Computed values

Within SevenNet-l3i5 (machine-learned potential), a (001)-oriented surface of ZrTa₂C₃ (space group Immm, orthorhombic) (thickness t = 4.8 Å) is found to have a surface energy per unit area of 3.3 J m⁻².
Within PBEsol, a (100)-oriented surface of Ba₃Al₂Si₂ (space group Immm, orthorhombic) (thickness t = 6.4 Å) is found to have a surface energy per unit area of 0.8 J m⁻².